Computed values

Formula, Space group, Case, Theory, Remark, Result
Al4AsB2PSb4, "P3m1, No. 156", -, PBE, -, volume 23.6 Å³ per atom
C2HfSi, "P3m1, No. 156", -, PBEsol, doubtful, hole mass (harmonic mean over directions) 1.297 m_e
CoLi2Mn3O8, "R-3m, No. 166", -, RPBE, -, magnetic moment 0.57 μB per atom
In2ClI, Amm2, +1.5% uniaxial strain along [010], HSE06@PBE, -, calculated band gap 1.29 eV
NbO4Ru, "Cmmm, No. 65", -, LDA, doubtful: it includes the strain energy of another functional's geometry, formation energy -2.11 eV per atom
Ce2NiO6Zr, "Fm-3m, No. 225", -, PBE, doubtful, formation energy -2.54 eV per atom
TaNb2Ru9, P-3m1, -, PET-OMat-S (machine-learned potential), -, volume 14.8 Å³ per atom
F2Ge, "Pnma, No. 62", -, rev-vdW-DF2, -, electron effective mass 1.00 electron masses
ScGaN2, P4/mmm, on the lattice of ScAlN2, PW91, -, shear modulus (Hill average) 164.8 GPa; Young's modulus (Hill average) 408.1 GPa; elastic constant C11 497.8 GPa; elastic constant C12 126.3 GPa; elastic constant C13 158.8 GPa; elastic constant C33 458.4 GPa
ordered Sc0.75In0.25N, "Cmmm, No. 65", "+2% uniaxial strain along [001], other dimensions held", LDA, -, electron effective mass 0.30 electron masses
Ti3SiO8, C2/m, on the lattice of Ge3SiO8, PBE, -, electron effective mass 0.83 electron masses
Bi2STe2, -, "2D slab, +1% biaxial strain in its plane", GLLB-SC, -, electron effective mass 0.11 electron masses
CdSnTe2, "P4mm, No. 99", -, PBE, doubtful: it includes the strain energy of another functional's geometry, formation energy -0.06 eV per atom
Ge2NiTi, "Pmn21, No. 31", -1.5% biaxial strain in the (001) plane, LDA, -, volume 13.6 Å³ per atom
ordered Sr0.5Ca0.5FeO3, "P4/mmm, No. 123", -1.5% biaxial strain in the (100) plane, PBE, -, "density of states within about 0.2 eV of the Fermi level 0.223 states/eV per atom; spin polarisation near the Fermi level -33.47 %; largest spin moment on one atom 2.698 μB; mean in-plane stress, positive in tension -3.435 GPa"
Co4MoTi, "F-43m, No. 216", -, PET-OMat-S (machine-learned potential), -, shear modulus (Hill average) 107.1 GPa; Young's modulus (Hill average) 271.8 GPa; elastic constant C11 313.9 GPa; elastic constant C12 137.2 GPa; elastic constant C44 121.8 GPa